Simulation summary

HSE06 gives CoCrH2O4 [P-3m1] a calculated bandgap of 3.74 eV. r2SCAN gives RuIrGe2 [Pmc21] a calculated bandgap of 0.00 eV. r2SCAN+rVV10 predicts that Tl2TbTmS4 (thallium terbium thulium sulfide) [P2/m] (remark: 4f levels left out) has a calculated bandgap of 1.58 eV. r2SCAN gives the Mg-In-Sn compound Mg5In6Sn [Immm] a calculated bandgap of 0.00 eV. HSE06 predicts that BaO8P2Zn2 [R-3] has a calculated bandgap of 6.13 eV. r2SCAN gives the Ti-Zn compound TiZn5 [Immm] a calculated bandgap of 0.00 eV. HSE06 predicts that Ba2CuN2 (barium copper nitride) [I4/mmm] has a calculated bandgap of 0.00 eV. r2SCAN gives the Ca-Pt-Ag compound Ca2Pt2Ag [C2/c] a calculated bandgap of 0.00 eV. HSE06 gives Tl2BeGeTe4 [I-42m] a calculated bandgap of 0.79 eV. HSE06 gives Ga4GeSe7 [Pc] a calculated bandgap of 2.58 eV. r2SCAN predicts that Ce2HfNbN5 [Cmc21] has a calculated bandgap of 0.00 eV. HSE06 predicts that Tl2NiIrO6 (thallium nickel iridium oxide) [C2/m] has a calculated bandgap of 0.09 eV. HSE06 predicts that Ag2MgInF7 (silver magnesium indium fluoride) [Imma] has a calculated bandgap of 3.44 eV. HSE06 gives CaCoNpO6 (calcium cobalt neptunium oxide) [P-31c] a calculated bandgap of 2.54 eV. HSE06 gives TlPbInBr6 (thallium lead indium bromide) [P-31c] a calculated bandgap of 3.09 eV. HSE06 gives Br2ClIn2Tl [I4/mmm] a calculated bandgap of 1.70 eV.